[DFT (r2SCAN)] PdPt4S5 (P42/m), (121)-oriented surface: surface energy = 0.88 J/m²
[HSE06, on the structure from r2SCAN, of the electrons alone, at long wavelengths] NaGdTi2O6 (Cmc21): refractive index = 2.183, birefringence = 0.096
[DFT (r2SCAN)] V7WO16 (Fmmm), (010)-oriented surface: surface energy = 0.66 J/m²
[r2SCAN+U] Sm2Mn2O7 (Fd-3m): highest vibration at Γ, without the longitudinal shift = 658 cm⁻¹, share of the strongest infrared line in the strength of all = 64 %, strength of the strongest infrared line = 8426 km/mol per formula unit, strength per volume of all the infrared lines = 102.85 km/mol per Å³, frequency of the strongest infrared line = 427 cm⁻¹